First-principles data

With RPBE//rev-vdW-DF2, we obtain for loss of one H atom from adsorbed CH3CH2CH to the surface, forming CH3CH2C* and H*, on Al-terminated Al3Ti(110) an energy barrier for the surface reaction from the adsorbed initial state of 0.61 eV.

Calculations on the reaction MoOCl4 → MoCl4* + O* at a full inhibitor layer of 3-hexyne (bound by hexyne → C6H9* + ½ H2; 3.3 per nm²) on bare (110) face of molybdenum (1.54 nm² of surface per supercell) with optB88-vdW//r2SCAN+rVV10 (remark: not checked against measurements; from a constrained structure, not a true saddle) yield a ΔE‡ relative to the separated reactants of -1.55 eV and a transition-state destabilization by the inhibitor (positive if raised), inhibited minus uninhibited surface at their respective best sites of 4.05 eV.

Calculations on the vacancy-mediated Y self-diffusion jump in YSi (yttrium monosilicide) (Cmcm) (jump vector (0, 0, -1) in fractional coordinates, jump length 3.84 Å) with r2SCAN + a wind-force scattering model (remark: this method missed its lab check; its sign is often wrong in transition metals) yield an electron-wind coefficient K = Z*_wind ρ for current along the jump (negative for a push along the electron flow) of -248 μΩ-cm.

Calculations on an isolated Sb⁰–Hf⁰ atom pair (spin-polarized (unrestricted), lowest state found) with scalar-relativistic r2SCAN yield a ⟨S^2⟩ at 0.9 Å separation of 0.75, a ⟨S^2⟩ at 1 Å separation of 0.75, a ⟨S^2⟩ at 1.1 Å separation of 3.76, a ⟨S^2⟩ at 1.2 Å separation of 3.76, a ⟨S^2⟩ at 1.3 Å separation of 3.77 and a ⟨S^2⟩ at 1.4 Å separation of 3.77.